compound  space group  system  functional  remark  substitutional energy [eV]
orthorhombic Ta3N5  -  tantalum-site ruthenium (site 2 of 2), 1 in 18  vdW-DF2  doubtful: it includes the strain energy of another functional's geometry  5.84
SrV2P4O14  #2  phosphorus-site nitrogen (site 1 of 2), 1 in 8  PBEsol  -  8.11